DFT results

Within AM05+U, Ba2MnVO6 in P4/mmm is found to have a DOS within ~0.2 eV of E$_F$ of 0.125 states/eV per atom, a degree of spin polarisation around E$_F$ of 98.46 % and a highest spin magnetic moment among all atomic sites of 3.618 μB. yuanjiangite (AuSn) ((10-10) in-plane biaxial strain of +3%) was studied in GGA-PBEsol, where its DOS within ~0.2 eV of E$_F$ equals 0.335 states/eV per atom, its average Fermi velocity equals 11.11 10⁵ m/s and its average of the two in-plane principal stresses (tension taken as positive) equals 2.585 GPa. Within GGA-PBE, L12 Fe$_3$Pt in Pm-3m is found to have a DOS within ~0.2 eV of E$_F$ of 1.122 states/eV per atom, an average Fermi velocity of 3.090 10⁵ m/s, a degree of spin polarisation around E$_F$ of -60.99 %, a Hill shear modulus of 29.36 GPa, a VRH Young's modulus of 83.40 GPa and an elastic modulus C$_{11}$ of 185.2 GPa. Within DFT-LDA, PbSnBi$_2$ in P-6m2 (remark: doubtful) is found to have a DOS within ~0.2 eV of E$_F$ of 0.361 states/eV per atom. WMoN2 in P3m1 was studied in GGA-PBE, where its DOS within ~0.2 eV of E$_F$ equals 0.348 states/eV per atom. Mg$_6$AlSn in P-6m2 ((11-20) in-plane biaxial strain of +2.25%) was studied in DFT-LDA, where its DOS within ~0.2 eV of E$_F$ equals 0.371 states/eV per atom. hcp silver (uniaxial strain ∥ [0001]: +1%, transverse dimensions constant) was studied in SCC-DFTB (tight binding), where its DOS within ~0.2 eV of E$_F$ equals 0.354 states/eV per atom, its average Fermi velocity equals 10.81 10⁵ m/s, its strain energy per atom equals 1.000 meV/atom and its uniaxial stress (+ tensile, − compressive) equals 1.450 GPa. Within optB86b-vdW, Ni$_3$Au$_3$Sn$_2$ in P-6m2 is found to have a DOS within ~0.2 eV of E$_F$ of 0.580 states/eV per atom.